Calculated properties

Electrons as charge carriers in La3BiO7 (space group Cmcm, No. 63) was studied in HSE06+SOC, where its thermopower S with 1e+18 carriers/cm³ at 900 K equals -603 uV/K, its thermopower S with 1e+19 carriers/cm³ at 900 K equals -405 uV/K, its thermopower S with 1e+20 carriers/cm³ at 900 K equals -216 uV/K and its thermopower S with 1e+21 carriers/cm³ at 900 K equals -70 uV/K. Ba2SrTeO6 (space group C2/m, No. 12) (temp. 300 K) was studied in r2SCAN, where its phonon frequency at 50% of cumulative κ_lat (grain size 100 nm) equals 112 cm⁻¹ and its phonon frequency at 90% of cumulative κ_lat (grain size 100 nm) equals 415 cm⁻¹. Within r2SCAN, HfH2S (space group R3m) (at 600 K) is found to have a phonon frequency below which 50% of the heat is carried of 88 cm⁻¹ and a phonon frequency below which 90% of the heat is carried of 151 cm⁻¹. Within r²SCAN+U, SrMnO(BO3) (space group Pnma, No. 62) is found to have an ω_max of 1316 cm⁻¹, a highest LO phonon frequency at Γ of 1313 cm⁻¹, an average phonon frequency ⟨ω⟩ of 457 cm⁻¹, a Debye temperature from the first moment of the phonon density of states of 877 K, a maximum phonon gap of 244 cm⁻¹ and a zero-point vibrational energy of 85.0 meV atom⁻¹. Within r²SCAN+rVV10, Sr4BiSbO (space group I4mm, No. 107) is found to have a strontium phonon band centre of 111 cm⁻¹, a bismuth phonon band centre of 69 cm⁻¹, an antimony phonon band centre of 97 cm⁻¹ and an oxygen phonon band centre of 291 cm⁻¹. beta-MoSi2 was studied in r2SCAN, where its 11 component of the elastic stiffness tensor in Voigt notation equals 442 GPa, its 12 component of the elastic stiffness tensor in Voigt notation equals 76.2 GPa, its 13 component of the elastic stiffness tensor in Voigt notation equals 130 GPa, its 33 component of the elastic stiffness tensor in Voigt notation equals 449 GPa and its 44 component of the elastic stiffness tensor in Voigt notation equals 157 GPa. Within r²SCAN+U, NiMnCr2O6 (space group R3, No. 146) is found to have a slope of ω(P) for the highest-energy phonon of 4.3 cm-1/GPa, a mode gamma of the highest-energy phonon of 1.45, a minimum mode Grüneisen parameter for frequencies at or above 50 cm-1 of 0.71 and a B of 224 GPa. Within r2SCAN, Ba3Sc2TeO9 (space group P63mc) (at 600 K) is found to have an a-axis κph within one 100 nm crystallite of 1.5 W/m·K, a b-axis κph within one 100 nm crystallite of 1.5 W/m·K and a lattice thermal conductivity κL of an individual 100 nm crystallite along the c axis of 1.1 W/m·K.